Crystal & Symmetry & System & Method & Remark & Result & measured \\
\hline
CdHg$_2$Zn$_5$S$_8$ & P3m1 & Sb replacing S ($\mathrm{Sb_{S}}$) (site 5 of 8), 1 out of 24 & rVV10 & - & calculated energy gap between occupied and unoccupied states 0.000 eV & - \\
WGe$_2$ (001) surface & Pnma & slab thickness = 12.8 Å & DFT-PBEsol & - & calculated band gap 0.00 eV & - \\
ZrTiPt$_2$Si$_2$ (010) surface & Pmc2$_1$ & slab thickness = 7.4 Å & DFT-PBEsol & - & average DOS within approximately ±0.2 eV of the Fermi level 0.835 states/eV per atom & - \\
W$_3$B$_2$ (101) surface & P4/mbm & slab thickness = 5.6 Å & DFT-r2SCAN & - & average DOS within approximately ±0.2 eV of the Fermi level 0.486 states/eV per atom & - \\
ilmenite NiTiO$_3$ (11-20) surface & - & slab thickness = 10.0 Å & r²SCAN+rVV10 & not the ground state & total magnetic moment per atom 0.40 μB/atom & - \\
r-BN & R3m & neutral H interstitial, 64-atom cell, B-rich & rVV10 & - & ΔE$_f$ 3.22 eV & - \\
SrIn$_6$Ga$_2$ & P4/mmm & neutral antisite In on the Sr sublattice ($\mathrm{In_{Sr}}$), calculated in a cell of 36 atoms & DFT-r2SCAN & - & mean radial displacement of the defect's first coordination shell (positive outward) -0.014 angstrom; greatest distance moved by any host atom 0.243 angstrom & - \\
YSc$_6$InN$_8$ & C2/m & neutral N vacancy ($\mathrm{V_{N}}$) (next to 5 Sc and 1 Y), calculated in a cell of 32 atoms & DFT-r2SCAN & - & mean radial displacement of the defect's first coordination shell (positive outward) 0.093 angstrom; greatest distance moved by any host atom 0.115 angstrom & - \\
Ca$_2$Pb & Pnma & - & DFT (LDA) & doubtful: it includes the strain energy of another functional's geometry & formation energy -0.69 eV/atom & formation enthalpy -212 kJ/mol (298 K) \\
SrIrBN & P4/nmm & - & DFT-PBEsol & - & c$_{33}$ 249.4 GPa; c$_{44}$ 58.63 GPa; polycrystalline Poisson's ratio ν (Hill average) 0.304; polycrystalline P-wave velocity 5.148 km s⁻¹; transverse elastic wave velocity in the polycrystal 2.733 km s⁻¹; elastic-constant Debye temperature T$_D$ 376.7 K & - \\
YAlN$_2$ (010) surface & Pna2$_1$ & slab thickness = 10.5 Å & DFT-PBEsol & - & surface energy σ 1.54 J/m2 & - \\
Ti$_3$Mo$_2$Ni & P4/mmm & neutral Ti vacancy ($\mathrm{V_{Ti}}$) (8-fold site), 24-atom host supercell, chemical potentials taken from the elemental phases & PET-OMat-S (machine-learned potential) & - & ΔE$_f$ 3.84 eV & - \\
Ti$_5$O$_2$ (001) surface & C2/c & slab thickness = 13.4 Å & DFT-r2SCAN & - & calculated band gap 0.00 eV & - \\
PdS (11-20) surface & P6$_3$/mmc & slab thickness = 9.0 Å & DFT-r2SCAN & - & vacuum work function 5.18 eV & - \\
ZrSbSe & C2/m & Mo replacing Sb ($\mathrm{Mo_{Sb}}$), 1 out of 10 & DFT-r2SCAN & - & unit-cell parameter a 6.720 angstrom; unit-cell parameter b 13.48 angstrom; lattice constant c 3.673 angstrom; average distance from the dopant site to its 6 nearest neighbors 2.884 angstrom; relative change in volume per atom -1.530 % & - \\
ilmenite CdSnO3 & R-3 & neutral Sn-on-Cd antisite, 40-atom cell & DFT-r2SCAN & - & calculated largest spacing between adjacent energy levels near the Fermi level 1.236 eV; calculated energy gap between occupied and unoccupied states 0.912 eV & undoped CdSnO3 (ilmenite, R-3): band gap 3.07 eV \\